Calculated properties

CO₂ (Pbcn, no. 60) was studied in BEEF-vdW, where its formation energy per atom equals -1.42 eV per atom.
Ti₂BAs (Cmcm, no. 63) was studied in SCAN+rVV10 (remark: doubtful: it includes the strain energy of another functional's geometry), where its formation energy per atom equals -0.80 eV per atom.
Within RPA@r2SCAN, GaInN₂ (P-3m1, no. 164) is found to have a formation energy per atom of -0.05 eV per atom.
Ca₂MgZnN (P4/mmm, no. 123) was studied in r2SCAN+SOC, where its formation energy per atom equals -0.51 eV per atom.
Nb₂V₃Fe (R-3m, no. 166) was studied in SevenNet-0 (machine-learned potential), where its formation energy per atom equals -0.14 eV per atom.
Within r2SCAN+D3(BJ)-ATM, C₆Br₆ (P2₁/c, no. 14) is found to have a formation energy per atom of 0.04 eV per atom.
Within vdW-DF-cx, Ca2LaPt2PdCd3 (Amm2) (remark: doubtful: it includes the strain energy of another functional's geometry) is found to have a formation energy per atom of -0.75 eV per atom.
CsSnI₃ (Cmcm, no. 63) was studied in PBEsol, where its formation energy per atom equals -1.12 eV per atom.
Within PBE+U, LiCaFe₂F₇ (Imma, no. 74) is found to have a formation energy per atom of -3.10 eV per atom.
TiSnTaTe₆ (P3m1, no. 156) was studied in r2SCAN+D3(BJ), where its formation energy per atom equals -0.41 eV per atom.
Mg₂ZrTiIr₂Zn₂ (P-4m2, no. 115) was studied in PBEsol, where its formation energy per atom equals -0.45 eV per atom.
Ba₃Sr₃Cr₅O₁₅ (P1, no. 1) was studied in PBE+U, where its formation energy per atom equals -2.67 eV per atom.